Crystal  Case  Functional  Remark  Length of the new N-Cu bond in the product [Å]
CuCl(110)  ligand transfer Cl* + Hdmae → dmae* + HCl (dmae = 2-dimethylaminoethoxide), which hands dmae to a top Cu atom (originally bonded to 3 Cl), 1.60 nm² cell  r2SCAN+rVV10  the product has a lower form; the whole slab distorted, so it may not be the real surface  2.00